DFT results

Formula, Space group, Case, Functional, Remark, Result
WGeSi, #107, "Ta on the W site (Ta_W), Ta doping level: 20%", DFT-LDA, -, density of states within about 0.4 eV of the Fermi energy 0.245 states/eV per atom
ordered GaSe0.875S0.125, #156, -, r2SCAN+rVV10, -, calculated max. energy gap near EF 1.239 eV; calculated E_LUMO − E_HOMO 1.239 eV
1T-platinum diselenide, #164, "2D sheet, 4 monolayers", GGA-PBEsol, doubtful, density of states within about 0.2 eV of the Fermi energy 0.201 states/eV per atom
CuAu-ordered GaAs0.5P0.5, #115, -, PBEsol+D3, -, cell volume per atom 21.4 Å3/atom